With r2SCAN on r2SCAN+rVV10 geometries, we obtain for the reaction Si-N + CH3OH → Si-OCH3 + H-N of one molecule with one Si-N bond in hydrogenated amorphous silicon carbonitride (SiCN:H) with 39% H (modelled as Si36N22C28H54) (at one 1.77 Å bond picked as typical, with the attacked Si bonded to 1 N and 3 C, and the leaving N to 3 Si at angles of 113° and 119° to the bond) (remark: the same calculation in r2SCAN+rVV10 missed its lab check on reaction energies; the glass is a bond-switching model) a ΔEr with respect to the isolated gas molecule and the empty glass host (exothermic if < 0) of 0.77 eV.
With RPBE//rev-vdW-DF2, we obtain for the reaction dmap* + N2H4* → Hdmap* + NH2NH* on Ni(111) (Hdmap: 1-dimethylamino-2-propanol, dmap: 1-dimethylamino-2-propoxide) (remark: not checked against measurements) a ΔE_rxn (species adsorbed separately) of 0.07 eV.
Calculations on the reaction H(g) + H* → H2(g) (abstraction by a radical) at a surface Al atom on H-covered AlN(0001) (H on three top atoms in four, 1.00 nm² cell) with RPBE//r2SCAN+rVV10 (remark: not checked against measurements) yield a ΔE_rxn from the separated reactants to the separated products of -1.07 eV, an E(adsorbed products) − E(separated reactants), before desorption of -1.22 eV and a product desorption energy of 0.14 eV.
With rev-vdW-DF2, we obtain for the elementary reaction Ta(CH3CH(CH2)CH3)I4* → TaI4* + CH3CH(CH2)CH3* on the Al termination of Al3Ta(110) (remark: this method puts whole depositions too far uphill) a ΔE_rxn (species adsorbed separately) of -1.10 eV.
With r2SCAN+rVV10, we obtain for the reaction Hf(MeCp)2Me(OMe) → C14H19HfO* + H* (by C-H scission; Hf(MeCp)2Me(OMe) = methoxo(methyl)bis(methylcyclopentadienyl)hafnium) at a full inhibitor layer of ethanol (bound by EtOH → C2H5O* + ½ H2; 6.7 per nm²), less one molecule per cell, on clean tungsten (110) surface (surface cell area 1.48 nm²) (remark: not checked against measurements; a product has no bond to the surface, and might desorb; the reference layer relaxed to a lower form) a final-state energy with products adsorbed, relative to reactants at infinite separation of 0.32 eV.
With rev-vdW-DF2//r2SCAN+rVV10, we obtain for the etch step *CuI + *I → CuI2(g) (the Cu is an adatom, and takes I from the terrace) on (100) surface of copper carrying 1.0 I per nm² on the terrace (1.01 nm² supercell) (remark: not checked against measurements; its electronic state is in doubt; the open-shell product is less sure) a ΔE_rxn (to separated products) of 3.77 eV and an E_des of the gaseous product of 3.70 eV.
Calculations on the reaction CH2C* → CHC* + H* on Ru/Si-terminated CsCl-type RuSi(110) with r2SCAN+rVV10//rev-vdW-DF2 (remark: not checked against measurements) yield a ΔE_rxn (species adsorbed separately) of 0.84 eV.
Calculations on the ligand transfer F* + AlCl(CH3)2 → Cl* + AlF(CH3)2, which hands Cl to a top Ga atom (originally bonded to 5 F) on GaF3(01-12) at its fivefold site (2.01 nm² cell) with ωB97M-V//r2SCAN+rVV10 (remark: not checked against measurements; the ligand ends on another atom) yield a ΔE_rxn (separated reactants → separated products) of -0.48 eV.
With optB88-vdW//rev-vdW-DF2, we obtain for the elementary step Ta(NH)Br3* → Ta(NH)Br2* + Br* on the N-terminated (10-11) surface of ε-phase TaN (remark: this method puts whole depositions too far uphill) a ΔE_rxn (species adsorbed separately) of -1.17 eV.
Calculations on AlHF2* → AlF2* + H* on Al/Ir-terminated IrAl(110) with RPBE//rev-vdW-DF2 (remark: this method puts whole depositions too far uphill; a bond is so stretched that an adsorbate may be little more than its pieces) yield a ΔE_rxn (species adsorbed separately) of 0.03 eV.
Calculations on the reaction Ru(EtCp)2 → C14H17Ru* + H* (by C-H scission; Ru(EtCp)2 = bis(ethylcyclopentadienyl)ruthenium) at a full inhibitor layer of acetic acid (bound by AcOH → C2H3O2* + ½ H2; 6.8 per nm²) on clean cobalt (0001) surface (surface cell area 1.47 nm²) with r2SCAN+rVV10 (remark: not checked against measurements; the inhibitors move aside, over an unknown barrier) yield a final-state energy with products adsorbed, relative to reactants at infinite separation of 1.15 eV.
With rev-vdW-DF2//r2SCAN+rVV10, we obtain for the reaction [C6H6N]* + Hf(MeCp)2Me2 → Me* + [C6H6N]Hf(MeCp)2Me (Hf(MeCp)2Me2 = dimethylbis(methylcyclopentadienyl)hafnium) at a full inhibitor layer of aniline (bound by aniline + OH* → C6H6N* + H2O; 4.2 per nm²), less one molecule per cell, on amorphous HfO2 with 6.7 OH per 100 Å² of surface (surface cell area 1.19 nm²) (remark: not checked against measurements; one patch of a glass that a learned potential made) a final-state energy with products adsorbed, relative to reactants at infinite separation of -0.41 eV and a ΔE_rxn (separated reactants → separated products) of 0.64 eV.
With rev-vdW-DF2 on r2SCAN+rVV10 geometries, we obtain for the reaction Si-O + H2 → Si-H + H-O of one molecule with one Si-O bond in amorphous carbon-doped silicon oxide (SiCOH) with a methyl/Si molar ratio of one third (represented by Si30C10O55H30) (lowest obtained in a survey of bonds of the same type) (remark: the same calculation in r2SCAN+rVV10 missed its lab check on reaction energies; the glass is a bond-switching model) a ΔEr with respect to the isolated gas molecule and the empty glass host (exothermic if < 0) of 0.64 eV.
Calculations on the reaction Al(dmap)I* → Al(dmap)* + I* on Al/Ni-terminated NiAl(110) (dmap: 1-dimethylamino-2-propoxide) with rev-vdW-DF2 (remark: this method puts whole depositions too far uphill) yield a ΔE_rxn (species adsorbed separately) of 0.29 eV.
Calculations on the reaction [CH3O3S]* + MoCl5 → Cl* + [CH3O3S]MoCl4* at a full inhibitor layer of methanesulfonic acid (bound by MeSO3H → CH3SO3* + ½ H2; 5.9 per nm²) on clean molybdenum (110) surface (surface cell area 1.54 nm²) with r2SCAN+rVV10 (remark: not checked against measurements) yield a final-state energy with products adsorbed, relative to reactants at infinite separation of -0.66 eV.
Calculations on the fragmentation of adsorbed Ru(PF3) into one Ru adatom and adsorbed PF3 on Ru(0001) already carrying 9.8 O adatoms per square nanometer (supercell area of 1.02 nm²) with rev-vdW-DF2 (remark: this method puts whole depositions too far uphill; the layer rearranges into a higher form than its reference, and a lower one may exist) yield a ΔE_rxn (species adsorbed separately) of 0.09 eV.